[transition-state theory on optB88-vdW//r2SCAN+rVV10] a-HfO2 slab with 6.7 surface OH per nm², dichlorobis(cyclopentadienyl)hafnium adsorbed on a full inhibitor layer of bis(dimethylamino)dimethylsilane (bound by SiMe2(NMe2)2 + H* → SiC4H12N* + C2H7N; 1.7 per nm²), less one molecule per cell,, cell footprint 1.19 nm², gas pressure set to 10 Pa (remark: not checked against measurements; one patch of a glass that a learned potential made; with estimated vibrations): log10 of the fractional coverage of physisorbed or chemisorbed intact molecules in equilibrium with the gas at 250 °C, not counting reactions = -0.2